Computed values

Formula	Space group	Method	Dominant facet family's share of the equilibrium crystal shape (ECS) area [%]	Wulff shape flatness	Particle elongation (Gibbs–Wulff construction)	Sphericity Ψ of the equilibrium particle shape
GeI2 (germanium diiodide)	P-3m1	r2SCAN+rVV10	40	1.86	1	0.88